{"compound": "YPdAuAg(100) surface", "space_group": "I-4m2", "system": "film thickness 6.2 Å", "method": "r²SCAN", "mean distance to the nearest neighbour [Å]": 2.899, "distance between the film's outermost nuclei [Å]": 4.479, "shortest distance between two atoms [Å]": 2.819}
{"compound": "Sr4AlGa5", "space_group": "Amm2", "method": "HSE", "calculated band gap [eV]": 0.00}
{"compound": "ordered Mn8Si0.5Ge0.5", "space_group": "C2/m", "method": "r²SCAN", "mean distance from Si to its 12 nearest neighbours [Å]": 2.523, "mean distance from Ge to its 12 nearest neighbours [Å]": 2.547}
{"compound": "Ca2RhPt3", "space_group": "R-3m", "system": "neutral H interstitial, 24-atom cell", "method": "r²SCAN", "density of states within about 0.4 eV of the Fermi level [states/eV per atom]": 0.503}
{"compound": "Hf2ZnIn(110) surface", "space_group": "P4/mmm", "system": "film thickness 10.7 Å", "method": "GGA-PBEsol", "surface energy [J/m²]": 1.64}
{"compound": "Nb3TeCl7", "system": "sheet", "method": "r²SCAN", "lattice constant a [Å]": 6.935, "height between the outermost atoms [Å]": 3.706}
{"compound": "Mo2NiAl9", "space_group": "P1", "system": "neutral missing Al atom (site 4 of 5), periodic cell with 36 atoms", "method": "r²SCAN", "density of states within about 0.4 eV of the Fermi level [states/eV per atom]": 0.446}
{"compound": "Sc6Ge2PTe3", "space_group": "C2/m", "system": "(010) surface, 5.9 Å film", "method": "BEEF-vdW", "work function [eV]": 4.18}
{"compound": "Ti3MoIr2", "space_group": "Cmmm", "method": "GGA-PBEsol", "density of states within about 0.2 eV of the Fermi level [states/eV per atom]": 0.437}
{"compound": "MoFePt14", "space_group": "P4/mmm", "system": "neutral Mo-on-Pt antisite (site 3 of 5), 32-atom cell", "method": "GGA-PBEsol", "density of states within about 0.4 eV of the Fermi level [states/eV per atom]": 1.002, "spin polarisation near the Fermi level [%]": -2.99, "largest spin moment on one atom [μB]": 3.268}
{"compound": "HfTiVSe6", "space_group": "Cm", "system": "sheet, 1 layer", "method": "HISS", "largest spin moment on one atom [μB]": 1.826}
{"compound": "Pt3Pd7", "space_group": "C2/m", "system": "(100) surface, 13.7 Å film", "method": "r²SCAN", "surface energy [J/m²]": 1.97}
{"compound": "double perovskite Cs2NaBiF6", "system": "neutral missing Cs atom, periodic cell with 30 atoms", "method": "r²SCAN", "net spin moment of the cell [μB]": 1.001, "largest spin moment on one atom [μB]": 0.093}
{"compound": "WMo2O8", "system": "free-standing 2D crystal", "method": "r²SCAN", "work function [eV]": 5.80}
{"compound": "NbMoAs3", "space_group": "Cm", "method": "HSE", "remark": "doubtful: it includes the strain energy of another functional's geometry", "formation energy [eV per atom]": -0.44}
{"compound": "Zr2TiNb3N6", "space_group": "P3m1", "system": "N-site B (site 3 of 6), 1 out of 24", "method": "GGA-PBEsol", "substitution energy [eV]": 2.72}
{"compound": "UAg2Tl2Se4", "space_group": "C2/m", "system": "(010) surface, 6.3 Å film", "method": "BEEF-vdW", "net magnetic moment [μB per atom]": 0.06}
{"compound": "SrSn2Se3", "space_group": "P-3m1", "system": "Se-site Cl (next to 6 Sn), 1 out of 12", "method": "HSE", "remark": "doubtful: it includes the strain energy of another functional's geometry", "substitution energy [eV]": 0.52}
{"compound": "MgZn2WO6", "space_group": "R3", "system": "Zn-site Cu (3-fold site), 1 out of 8", "method": "AM05", "net spin moment of the cell [μB]": 1, "largest spin moment on one atom [μB]": 0.562}
{"compound": "SiSe2", "space_group": "P21/c", "system": "Se-site S (site 3 of 4), 1 out of 32", "method": "rVV10", "substitution energy [eV]": -0.53}
{"compound": "HfTiNbMn3", "space_group": "I4/mmm", "method": "LDA", "remark": "doubtful: it includes the strain energy of another functional's geometry", "energy of mixing from Ti2NbMn3 and Hf2NbMn3 in the P4/mmm structure [meV/atom]": 48.87}
{"compound": "Ir2Co", "system": "film with its surfaces parallel to the (110) planes, thickness ≈ 9 Å, indexed as {100} in the underlying cubic cell, Ni substituted for the outermost Co", "method": "r²SCAN", "net magnetic moment [μB per atom]": 0.27}
{"compound": "SrGa2Al(010) surface", "space_group": "Pnma", "system": "film thickness 10.4 Å", "method": "HISS", "remark": "doubtful: it includes the strain energy of another functional's geometry", "surface energy [J/m²]": 1.00}
{"compound": "MgYbGa4(11-20) surface", "space_group": "P-6m2", "system": "film thickness 4.4 Å", "method": "GGA-PBEsol", "remark": "doubtful: the cells may differ in a second way, such as a distortion that only some of them made, so their differences needn't come from the stated change", "work function [eV]": 3.96}
{"compound": "TiPd2Au4(100) surface", "space_group": "C2/m", "system": "film thickness 13.5 Å", "method": "mBEEF", "work function [eV]": 4.92}
{"compound": "ScPt2In", "space_group": "P4/mmm", "method": "r2SCAN+SOC", "density of states within about 0.2 eV of the Fermi level [states/eV per atom]": 0.417, "mean Fermi velocity [10⁵ m/s]": 5.864}
{"compound": "Fe4Pd4Ni5(100) surface", "space_group": "I4/m", "system": "film thickness 14.0 Å", "method": "r²SCAN", "work function [eV]": 4.46}
{"compound": "SrRuGe3", "space_group": "P63/mmc", "system": "(11-20) surface, 12.3 Å film", "method": "HSE12", "density of states within about 0.4 eV of the Fermi level [states/eV per atom]": 0.294}
{"compound": "MgCuIn4", "space_group": "I4/mcm", "system": "Ag substituting for Cu, 1 in 4", "method": "HSE", "remark": "doubtful", "density of states within about 0.4 eV of the Fermi level [states/eV per atom]": 0.256}
{"compound": "HfVW2O10", "space_group": "Cm", "method": "PET-OMat-S (machine-learned potential)", "bulk modulus [GPa]": 171}
{"compound": "cubic PdSe2", "system": "Se-site C, 1 out of 16", "method": "SevenNet-l3i5 (machine-learned potential)", "substitution energy [eV]": 3.11}
{"compound": "CaSn2Te3", "space_group": "P-3m1", "method": "SOGGA", "remark": "doubtful: it includes the strain energy of another functional's geometry", "formation energy [eV per atom]": -0.68}